Simulation summary

## gaseous Mo(CO)5(OH2), name: aquapentacarbonylmolybdenum
G0W0@ωB97X-D3(BJ)//ωB97X-D3(BJ) results
remark: not checked against measurements
binding energy of occupied level 1 (counted from the highest, with levels of like energy grouped): 7.6 eV
binding energy of occupied level 2 (counted from the highest, with levels of like energy grouped): 8.0 eV
binding energy of occupied level 3 (counted from the highest, with levels of like energy grouped): 13.5 eV
binding energy of occupied level 4 (counted from the highest, with levels of like energy grouped): 13.6 eV
binding energy of occupied level 5 (counted from the highest, with levels of like energy grouped): 14.6 eV
binding energy of occupied level 6 (counted from the highest, with levels of like energy grouped): 15.0 eV

## gaseous IrS3, name: iridium trisulfide
G0W0@ωB97X-D3(BJ)//ωB97X-D3(BJ) results
remark: not checked against measurements; spin-contaminated
binding energy of occupied level 1 (counted from the highest, with levels of like energy grouped): 8.7 eV
binding energy of occupied level 2 (counted from the highest, with levels of like energy grouped): 9.5 eV
binding energy of occupied level 3 (counted from the highest, with levels of like energy grouped): 9.7 eV
binding energy of occupied level 4 (counted from the highest, with levels of like energy grouped): 10.1 eV
binding energy of occupied level 5 (counted from the highest, with levels of like energy grouped): 10.2 eV
binding energy of occupied level 6 (counted from the highest, with levels of like energy grouped): 10.9 eV

## gaseous AlMe2(iPr), name: isopropyldimethylaluminium
G0W0@ωB97X-D3(BJ)//ωB97X-D3(BJ) results
binding energy of occupied level 1 (counted from the highest, with levels of like energy grouped): 9.2 eV

## gaseous MoCl3(OMe), name: trichloro(methoxo)molybdenum
G0W0@ωB97X-D3(BJ)//ωB97X-D3(BJ) results
remark: not checked against measurements
binding energy of occupied level 1 (counted from the highest, with levels of like energy grouped): 8.7 eV
binding energy of occupied level 2 (counted from the highest, with levels of like energy grouped): 11.3 eV
binding energy of occupied level 3 (counted from the highest, with levels of like energy grouped): 11.6 eV
binding energy of occupied level 4 (counted from the highest, with levels of like energy grouped): 11.7 eV
binding energy of occupied level 5 (counted from the highest, with levels of like energy grouped): 11.9 eV
binding energy of occupied level 6 (counted from the highest, with levels of like energy grouped): 12.0 eV

## gaseous GaMe2(hfac), name: (hexafluoroacetylacetonato)dimethylgallium
G0W0@ωB97X-D3(BJ)//ωB97X-D3(BJ) results
binding energy of occupied level 1 (counted from the highest, with levels of like energy grouped): 9.8 eV

## gaseous CoF2(NH2), name: amidodifluorocobalt
G0W0@ωB97X-D3(BJ)//ωB97X-D3(BJ) results
remark: not checked against measurements
binding energy of occupied level 1 (counted from the highest, with levels of like energy grouped): 10.9 eV
binding energy of occupied level 2 (counted from the highest, with levels of like energy grouped): 11.4 eV
binding energy of occupied level 3 (counted from the highest, with levels of like energy grouped): 11.7 eV
binding energy of occupied level 4 (counted from the highest, with levels of like energy grouped): 12.1 eV
binding energy of occupied level 5 (counted from the highest, with levels of like energy grouped): 12.9 eV
binding energy of occupied level 6 (counted from the highest, with levels of like energy grouped): 13.5 eV

## gaseous Cr(CO)4(PH3), name: tetracarbonyl(phosphine)chromium
G0W0@ωB97X-D3(BJ)//ωB97X-D3(BJ) results
remark: not checked against measurements
binding energy of occupied level 1 (counted from the highest, with levels of like energy grouped): 7.4 eV
binding energy of occupied level 2 (counted from the highest, with levels of like energy grouped): 7.6 eV
binding energy of occupied level 3 (counted from the highest, with levels of like energy grouped): 11.7 eV
binding energy of occupied level 4 (counted from the highest, with levels of like energy grouped): 13.6 eV
binding energy of occupied level 5 (counted from the highest, with levels of like energy grouped): 13.7 eV
binding energy of occupied level 6 (counted from the highest, with levels of like energy grouped): 14.0 eV

## gaseous Hf(OMe)4(OH2), name: aquatetramethoxohafnium
G0W0@ωB97X-D3(BJ)//ωB97X-D3(BJ) results
remark: not checked against measurements
binding energy of occupied level 1 (counted from the highest, with levels of like energy grouped): 9.9 eV
binding energy of occupied level 2 (counted from the highest, with levels of like energy grouped): 10.4 eV
binding energy of occupied level 3 (counted from the highest, with levels of like energy grouped): 10.8 eV
binding energy of occupied level 4 (counted from the highest, with levels of like energy grouped): 13.3 eV
binding energy of occupied level 5 (counted from the highest, with levels of like energy grouped): 14.7 eV
binding energy of occupied level 6 (counted from the highest, with levels of like energy grouped): 15.0 eV

## gaseous Mn(MeCp)(CO)3, name: tricarbonyl(methylcyclopentadienyl)manganese
G0W0@ωB97X-D3(BJ)//ωB97X-D3(BJ) results
remark: not checked against measurements
binding energy of occupied level 1 (counted from the highest, with levels of like energy grouped): 7.9 eV
binding energy of occupied level 2 (counted from the highest, with levels of like energy grouped): 8.2 eV
binding energy of occupied level 3 (counted from the highest, with levels of like energy grouped): 9.6 eV
binding energy of occupied level 4 (counted from the highest, with levels of like energy grouped): 12.9 eV
binding energy of occupied level 5 (counted from the highest, with levels of like energy grouped): 13.3 eV
binding energy of occupied level 6 (counted from the highest, with levels of like energy grouped): 13.8 eV

## gaseous PCl2(OtBu), name: (tert-butoxy)dichlorophosphine
G0W0@ωB97X-D3(BJ)//ωB97X-D3(BJ) results
binding energy of occupied level 1 (counted from the highest, with levels of like energy grouped): 9.9 eV
binding energy of occupied level 2 (counted from the highest, with levels of like energy grouped): 11.1 eV
binding energy of occupied level 3 (counted from the highest, with levels of like energy grouped): 11.4 eV
binding energy of occupied level 4 (counted from the highest, with levels of like energy grouped): 11.6 eV
binding energy of occupied level 5 (counted from the highest, with levels of like energy grouped): 12.1 eV
binding energy of occupied level 6 (counted from the highest, with levels of like energy grouped): 12.6 eV

## gaseous SiBr2I, name: dibromoiodosilyl radical
G0W0@ωB97X-D3(BJ)//ωB97X-D3(BJ) results
remark: not checked against measurements
binding energy of occupied level 1 (counted from the highest, with levels of like energy grouped): 8.7 eV
binding energy of occupied level 2 (counted from the highest, with levels of like energy grouped): 10.2 eV
binding energy of occupied level 3 (counted from the highest, with levels of like energy grouped): 10.5 eV
binding energy of occupied level 4 (counted from the highest, with levels of like energy grouped): 11.0 eV
binding energy of occupied level 5 (counted from the highest, with levels of like energy grouped): 11.4 eV
binding energy of occupied level 6 (counted from the highest, with levels of like energy grouped): 11.5 eV

## gaseous TiEtCl2, name: dichloro(ethyl)titanium
G0W0@ωB97X-D3(BJ)//ωB97X-D3(BJ) results
remark: not checked against measurements
binding energy of occupied level 1 (counted from the highest, with levels of like energy grouped): 8.2 eV
binding energy of occupied level 2 (counted from the highest, with levels of like energy grouped): 9.7 eV
binding energy of occupied level 3 (counted from the highest, with levels of like energy grouped): 9.8 eV
binding energy of occupied level 4 (counted from the highest, with levels of like energy grouped): 11.7 eV
binding energy of occupied level 5 (counted from the highest, with levels of like energy grouped): 11.9 eV
binding energy of occupied level 6 (counted from the highest, with levels of like energy grouped): 12.4 eV

## gaseous AlOF, name: fluorooxoaluminium
G0W0@ωB97X-D3(BJ)//ωB97X-D3(BJ) results
binding energy of occupied level 1 (counted from the highest, with levels of like energy grouped): 10.6 eV

## gaseous SbO, name: antimony monoxide
G0W0@ωB97X-D3(BJ)//ωB97X-D3(BJ) results
remark: not checked against measurements
binding energy of occupied level 1 (counted from the highest, with levels of like energy grouped): 8.0 eV
binding energy of occupied level 2 (counted from the highest, with levels of like energy grouped): 10.7 eV
binding energy of occupied level 3 (counted from the highest, with levels of like energy grouped): 11.3 eV
binding energy of occupied level 4 (counted from the highest, with levels of like energy grouped): 11.4 eV
binding energy of occupied level 5 (counted from the highest, with levels of like energy grouped): 11.8 eV
binding energy of occupied level 6 (counted from the highest, with levels of like energy grouped): 16.2 eV

## gaseous Si(O)Me, name: methyloxosilicon
G0W0@ωB97X-D3(BJ)//ωB97X-D3(BJ) results
remark: not checked against measurements
binding energy of occupied level 1 (counted from the highest, with levels of like energy grouped): 9.2 eV
binding energy of occupied level 2 (counted from the highest, with levels of like energy grouped): 11.0 eV
binding energy of occupied level 3 (counted from the highest, with levels of like energy grouped): 11.5 eV
binding energy of occupied level 4 (counted from the highest, with levels of like energy grouped): 11.7 eV
binding energy of occupied level 5 (counted from the highest, with levels of like energy grouped): 12.1 eV
binding energy of occupied level 6 (counted from the highest, with levels of like energy grouped): 12.9 eV

## gaseous ScCl3, name: scandium trichloride
G0W0@ωB97X-D3(BJ)//ωB97X-D3(BJ) results
remark: not checked against measurements
binding energy of occupied level 1 (counted from the highest, with levels of like energy grouped): 11.8 eV
binding energy of occupied level 2 (counted from the highest, with levels of like energy grouped): 12.4 eV
binding energy of occupied level 3 (counted from the highest, with levels of like energy grouped): 13.0 eV
binding energy of occupied level 4 (counted from the highest, with levels of like energy grouped): 13.5 eV
binding energy of occupied level 5 (counted from the highest, with levels of like energy grouped): 24.5 eV